Computed values

SCAN+rVV10 run on PdF4 (space group I4_1md) finished: formation energy per atom = -1.43 eV/atom
HSE06 run on Li7VN4 (space group P42/nmc), neutral V-on-Li antisite (next to 4 Li, 4 N and 2 V), 48-atom cell, from the pure elements (remark: doubtful: it includes the strain energy of another functional's geometry) finished: formation enthalpy = 1.30 eV
r2SCAN+D3(BJ) run on ScSbSe2Te (space group Cm), two-dimensional structure, 3-layer slab finished: mean nearest-neighbour distance = 2.755 Å, vertical distance between the top and bottom atoms = 26.55 Å, average spacing between neighboring layers = 9.868 Å
LDA run on SnZnAsSb (space group I2_12_12_1) finished: volume per atom = 27.4 Å^3/atom
rev-vdW-DF2 run on ordered GaSe0.75S0.25 (space group Cm) finished: average distance between Se and its 3 nearest neighbours = 2.476 Å, average distance between S and its 3 nearest neighbours = 2.380 Å
HISS+SOC run on Mo9Ta2 (space group P-1) finished: theoretical energy gap = 0.00 eV
r2SCAN+SOC run on Mg3Ge2(101) surface (space group P4_32_12), 9.9-Å-thick slab finished: density of states within about 0.2 eV of the Fermi energy = 0.216 states/eV per atom
PBEsol+D3(BJ) run on Ga5InSb6 (space group R3), Se substitutional on Sb (Se_Sb) (site 4 of 4), 1 of 24 replaced (remark: doubtful: it includes the strain energy of another functional's geometry) finished: ΔE_sub = 0.08 eV
v2-sregTM run on FeLaSi2(11-20) surface (space group R-3m), 7.8-Å-thick slab finished: density of states within about 0.2 eV of the Fermi energy = 0.668 states/eV per atom, spin polarization near the Fermi level = -19.03 %, highest spin moment of any atom = 2.048 μ_B
HSE06 run on Pd4Se (space group P-42_1c) finished: density of states within about 0.4 eV of the Fermi energy = 0.349 states/eV per atom
r2SCAN run on Cu4AuZr (space group F-43m) finished: density of states within about 0.4 eV of the Fermi energy = 0.430 states/eV per atom
rSCAN run on β-SnWO4, Ga substitutional on Sn (Ga_Sn), 1 of 4 replaced (remark: doubtful: it includes the strain energy of another functional's geometry) finished: ΔE_sub = 0.99 eV